{"formula": "α-cristobalite SiO2(101) with 4.9 single silanols per nm²", "case": "band of the O-H stretch of weakly hydrogen-bonded OH bonded to Si (the 3rd highest in wavenumber of 3 such; one mode per cell) at the reacting site after the step Hf-O-H* + TiCl4 → Hf-O-TiCl3* + HCl (earlier: HfCl4 binds at O-H and loses Cl as HCl, then H2O replaces the grafted group's Cl with OH, releasing HCl (three times)), 1.6 nm² cell", "xc": "GGA-PBEsol", "remark": "not checked against measurements; the product may have lower forms", "infrared intensity (per cell, field normal to the surface) [km/mol]": 340}